Calculations on a two-dimensional crystal of InSe (parallel-stacked bilayer with Se in the hollow position) with HSEsol yield a conduction band minimum below the vacuum level of 4.44 eV.